Calculated properties

Compound; Space group; Case; Functional; Remark; Average electron effective mass [m0]
Sr2Ta2O7; Fd-3m, #227; in the unit cell of Ca2Ta2O7; revPBE; -; 0.71
KLaTi2O6; P4/mmm; -2.4% biaxial strain in the (001) plane; GGA-PBE; doubtful; 0.61
Sn3SiO8; Immm, #71; +2.25% (001) biaxial strain, out-of-plane dimension fixed; GGA-PBE; doubtful: the gap is so narrow that the bands may be inverted; 0.13
ScBN2; Pna21, #33; -; GGA-PBE; -; 0.99
BaSrTi2O6; Fm-3m, #225; under biaxial strain of -2% in the (111) plane; GGA-PBEsol; -; 0.53
Sr3SnTi2O9; P-3m1; -; optB86b-vdW; -; 1.16
Mg2TlAlI8; Cmmm, #65; -; GGA-PBEsol; -; 0.45
orthorhombic ZnGeN2; -; -; revPBE+D3(BJ); -; 0.18